Simulation summary

crystal; space group; system; method; remark; result
Hf0.5Zr0.5O2 with the monoclinic P21/c structure and 6.25% cationic substitution by Ti; -; polar-phase (111) in-plane lattice, ε_∥ = +1%, this phase in its lowest-energy epitaxial orientation, single quasirandom Hf15Zr15Ti2O64 supercell; r2SCAN; not checked against measurements; energy relative to the polar Pca21 film 17.0 meV per formula unit
wurtzite aluminum nitride; P63mc, #186; complex of a C atom occupying a N lattice site and a N vacancy defect, lowest-energy configuration for each charge state; r2SCAN; not checked against measurements; "relaxation volume (charge +2, Fermi level at the valence band top) 11.8 Å³; relaxation volume (charge +2, Fermi level at the conduction band bottom) 25.3 Å³; slope of the formation energy with tensile biaxial strain in the (001) plane (charge +2, Fermi level at the valence band top) -109 meV/%; slope of the formation energy with tensile strain under uniaxial stress along [100] (charge +2, Fermi level at the valence band top, minimum over orientations) -43 meV/%; slope of the formation energy with tensile strain under uniaxial stress along [100] (charge +2, Fermi level at the valence band top, maximum over orientations) -31 meV/%"
amorphous InGaZnO4 (cooled at 3 K/ps); -; "Ga atom (bonded to 4 O; 2.73 Å from the defect) at interstitial H (charge +1; as a hydroxyl; nearest metals In at 2.5 Å, In at 2.7 Å, In at 2.7 Å, Zn at 2.7 Å and Ga at 2.7 Å)"; r2SCAN; "not checked against measurements; a learned potential made the glass; without the cell's charged background, about 0.2 eV higher per unit of positive charge; with the core hole its sign may differ"; "initial-state Ga 1s binding-energy shift (relative to its element's mean in the defect-free film) 0.17 eV; initial-state Ga 1s binding-energy shift (relative to the same atom without the defect) 0.18 eV"
Cu monomer on bare RuO2(110); -; -; r2SCAN+rVV10; "this method missed its lab check on barriers; the slab's magnetism may be an artefact"; hopping diffusion barrier in the easiest direction 0.221 eV
the gas-phase dissociation Hf(EtCp)(NMe2) → Hf(EtCp) + NMe2; -; -; ωB97M-V//ωB97X-D3(BJ); "not checked against measurements; spin-contaminated"; bond dissociation energy at 0 K 3.87 eV
α-quartz silica; -; complex of a C atom occupying an O lattice site and a Sn atom occupying a Si lattice site, charge -1, spin 1/2, about C1 symmetry, nucleus: O with 2 Si at 1.60 to 1.61 Å, 2.86 Å from the atom with the most spin; HSE06; -; "isotropic ¹⁷O hyperfine coupling a -6.79 MHz; axial ¹⁷O hyperfine coupling b (A∥ = a + 2b) -1.68 MHz; quadrupole coupling eQVzz/h of ¹⁷O -5.77 MHz; field-gradient asymmetry η 0.20; net spin on the atom (in its Voronoi cell) 0.013 electrons; net s spin on the atom (in its PAW sphere) 0.001 electrons"
solid WF6; -; molecular crystal, space group Pnma, 4 formula units per primitive cell; rev-vdW-DF2; the volume may be wrong, to judge by measurements; "mean W-F bond length 1.863 Å; shortest intermolecular F-F contact 2.96 Å; shortest intermolecular W-F contact 3.67 Å"
SiMe3(OH) adsorbed on bare cubic TaN(100), distorted; -; adsorbed without dissociation, 0.65/nm²; rev-vdW-DF2; "the same calculation in r2SCAN+rVV10 missed its lab check; the thin slab distorts; the surface is metastable, as it has a lower form; at best metastable, as a reacted form is lower in r2SCAN+rVV10"; adsorption energy (negative if bound) -1.22 eV